Compound  Space group  System  Theory  Result
tetragonal AsTe4Y5  I4/mmm  start: r²SCAN  G0W0 from r2SCAN  τ_e at 2 eV (G₀W₀) 4.4 fs; G0W0 electron inelastic scattering length at 2 eV 1.7 nm; quasihole lifetime at 2 eV from one-shot GW 14.0 fs; G0W0 hole inelastic mean free path at 2 eV 5.7 nm; G0W0 electron inelastic scattering length at 5 eV 0.6 nm
rhombohedral As2Ge3  R-3m  -  G0W0 from r2SCAN  τ_e at 2 eV (G₀W₀) 11.6 fs; G0W0 electron inelastic scattering length at 2 eV 18.8 nm; G0W0 electron inelastic scattering length at 5 eV 3.9 nm; quasihole lifetime at 2 eV from one-shot GW 13.1 fs; G0W0 hole inelastic mean free path at 2 eV 13.8 nm